Simulation summary

Compound; Space group; System; Theory; Result
Mg2AsBr; R-3m, No. 166; +1% biaxial strain parallel to (10-10); PET-OMAD-S (machine-learned potential); "E_strain 0.698 meV per atom; ⟨σ_∥⟩ (tension positive) 0.527 GPa"
HfSSe; -; freestanding sheet, under an in-plane biaxial strain of +0.8%; r2SCAN; "E_strain 1.391 meV per atom; mean in-plane stress (σ_xx + σ_yy)/2 (negative in compression) 0.764 N/m"
GeSb2Se2Te2; -; sheet, -1% uniaxial strain in its plane, at right angles to a shortest lattice vector; LDA; "E_strain 0.597 meV per atom; uniaxial stress (tension positive) -0.945 N/m"
Pt5AgCu3Al3; P2/m; -3% biaxial strain in the (100) plane, other dimensions held; MACE-MPA-0 (machine-learned potential); "E_strain 37.49 meV per atom; ⟨σ_∥⟩ (tension positive) -15.39 GPa"